We ran r²SCAN on KSbF4 in #59 and found that its phonon cut-off frequency ν_max is 573 1/cm and its highest zone-center longitudinal optical phonon frequency is 569 1/cm.

When BaNbSbO6 in #163 is calculated with r²SCAN, the phonon cut-off frequency ν_max is 724 1/cm, the centroid of the phonon DOS is 353 1/cm, the first-moment Debye temperature is 678 K, the largest phonon DOS gap is 76 1/cm, the zero-point energy is 65.7 meV per atom and the gravimetric heat capacity at constant volume (298 K) is 0.381 J/(g K).

When ScRhSi2 in #62 is calculated with r²SCAN, the phonon cut-off frequency ν_max is 433 1/cm, the centroid of the phonon DOS is 250 1/cm, the first-moment Debye temperature is 480 K, the largest phonon DOS gap is 0 1/cm, the zero-point energy is 46.6 meV per atom and the gravimetric heat capacity at constant volume (298 K) is 0.429 J/(g K).

We ran r²SCAN+U on Sr2V3O8 in #12 and found that its phonon cut-off frequency ν_max is 789 1/cm and its highest zone-center longitudinal optical phonon frequency is 789 1/cm.

When EuCl2 in Pnma is calculated with r²SCAN+rVV10, the phonon cut-off frequency ν_max is 245 1/cm, the highest zone-center longitudinal optical phonon frequency is 245 1/cm, the centroid of the phonon DOS is 136 1/cm, the first-moment Debye temperature is 261 K, the largest phonon DOS gap is 0 1/cm and the zero-point energy is 25.3 meV per atom.

We ran r²SCAN on type-II clathrate Si in #227 and found that its phonon cut-off frequency ν_max is 489 1/cm, its centroid of the phonon DOS is 327 1/cm, its first-moment Debye temperature is 628 K, its largest phonon DOS gap is 10 1/cm, its zero-point energy is 60.9 meV per atom and its gravimetric heat capacity at constant volume (298 K) is 0.710 J/(g K). When Si (diamond, Fd-3m) is measured, the Debye temperature is 650 K.

We ran r²SCAN on La2EuS4 in #122 and found that its phonon cut-off frequency ν_max is 285 1/cm, its centroid of the phonon DOS is 165 1/cm, its first-moment Debye temperature is 316 K, its largest phonon DOS gap is 24 1/cm, its zero-point energy is 30.6 meV per atom and its gravimetric heat capacity at constant volume (298 K) is 0.294 J/(g K).

We ran r²SCAN on Na3VO3S in #161 and found that its phonon cut-off frequency ν_max is 914 1/cm, its highest zone-center longitudinal optical phonon frequency is 914 1/cm, its centroid of the phonon DOS is 296 1/cm, its first-moment Debye temperature is 568 K, its largest phonon DOS gap is 352 1/cm and its zero-point energy is 55.1 meV per atom.

When ordered Rb0.875Na0.125Si in #205 is calculated with r²SCAN, the phonon cut-off frequency ν_max is 489 1/cm, the centroid of the phonon DOS is 156 1/cm, the first-moment Debye temperature is 300 K, the largest phonon DOS gap is 120 1/cm, the zero-point energy is 29.1 meV per atom and the gravimetric heat capacity at constant volume (298 K) is 0.439 J/(g K).

When SrMgCr(PO4)2 in #2 is calculated with r²SCAN+U, the phonon cut-off frequency ν_max is 1167 1/cm, the highest zone-center longitudinal optical phonon frequency is 1166 1/cm, the centroid of the phonon DOS is 462 1/cm, the first-moment Debye temperature is 887 K, the largest phonon DOS gap is 238 1/cm and the zero-point energy is 86.0 meV per atom.

We ran r²SCAN on Pr3Al4Si6 in P-3m1 and found that its phonon cut-off frequency ν_max is 386 1/cm, its centroid of the phonon DOS is 230 1/cm, its first-moment Debye temperature is 441 K, its largest phonon DOS gap is 0 1/cm, its zero-point energy is 42.8 meV per atom and its gravimetric heat capacity at constant volume (298 K) is 0.412 J/(g K).

When K3Ni(CO3)(PO4) in #59 is calculated with r²SCAN+U, the phonon cut-off frequency ν_max is 1587 1/cm and the highest zone-center longitudinal optical phonon frequency is 1584 1/cm.

When Li2Ba2US5 in #12 is calculated with r²SCAN, the phonon cut-off frequency ν_max is 473 1/cm, the highest zone-center longitudinal optical phonon frequency is 473 1/cm, the centroid of the phonon DOS is 197 1/cm, the first-moment Debye temperature is 379 K, the largest phonon DOS gap is 42 1/cm and the zero-point energy is 36.7 meV per atom.

When Ba2Sr(BO3)2 in #166 is calculated with r²SCAN, the phonon cut-off frequency ν_max is 1327 1/cm, the highest zone-center longitudinal optical phonon frequency is 1327 1/cm, the centroid of the phonon DOS is 429 1/cm, the first-moment Debye temperature is 823 K, the largest phonon DOS gap is 278 1/cm and the zero-point energy is 79.8 meV per atom.

We ran r²SCAN on ordered Fe3Ge0.5Si0.5 in #123 and found that its phonon cut-off frequency ν_max is 351 1/cm, its centroid of the phonon DOS is 214 1/cm, its first-moment Debye temperature is 410 K, its largest phonon DOS gap is 0 1/cm, its zero-point energy is 39.8 meV per atom and its gravimetric heat capacity at constant volume (298 K) is 0.415 J/(g K).

When Cs2O2 in #71 is calculated with r²SCAN+rVV10, the phonon cut-off frequency ν_max is 828 1/cm, the centroid of the phonon DOS is 190 1/cm, the first-moment Debye temperature is 364 K, the largest phonon DOS gap is 537 1/cm, the zero-point energy is 35.3 meV per atom and the gravimetric heat capacity at constant volume (298 K) is 0.302 J/(g K).